VTaS₅ [Pm], pressure: 12 GPa
functional: r2SCAN
near-Fermi-level density of states (DOS, window half-width ≈ 0.2 eV): 0.536 states/eV per atom

Bi₃FeTa₅ [P6₃/mcm]
functional: PBE
net magnetic moment μ: 0.0 μB/atom

NaBiO2 [P4mm]
functional: optB88-vdW
ΔEf: -1.4 eV atom⁻¹

ReMoS₄ [R3m]
functional: rev-vdW-DF2
lattice parameter along the a axis: 3.175 Å
c: 36.43 Å
density: 6.428 g cm⁻³
average nearest-neighbor distance: 2.408 Å

FeCoNi [P3m1], +3.6% shear strain between [0001] and [1-100]
functional: RPBE
near-Fermi-level density of states (DOS, window half-width ≈ 0.2 eV): 1.180 states/eV per atom
average band velocity magnitude at EF: 2.513 10⁵ m/s
spin polarization near EF: -72.63 %
maximum local spin moment: 2.570 μB

ordered Ge₀.₅Si₀.₅O₂ [C2], +1.6% (001) biaxial strain
functional: PBEsol
lattice parameter along the a axis: 5.065 Å
length of lattice vector b: 9.056 Å
c: 8.429 Å
density: 2.830 g cm⁻³
average nearest-neighbor distance: 1.650 Å
shortest Ge nearest-neighbour distance: 1.726 Å

rock-salt cerium monoxide
functional: PET-OMat-S (machine-learned potential)
V/N: 15 Å^3/atom

InAg₂ [P6₃/mmc]
functional: LDA
remark: doubtful: it includes the strain energy of another functional's geometry
ΔEf: 0.0 eV atom⁻¹